{"compound": "Si dangling bond (backed by two Si and one Ge) with added OH near the interface of HfO2/SiO2 on Si0.5Ge0.5(001) strained to Si", "system": "depth 0.6 Å in Si0.5Ge0.5 from interface 1, upper Si0.5Ge0.5(001)/SiO2 interface", "method": "r2SCAN", "remark": "one site in one model; shallow levels aren't counted; a lower structure may be missing; its depth differs with its charge", "stable charge state for EF from EV to EC in Si0.5Ge0.5 [e]": 0.00}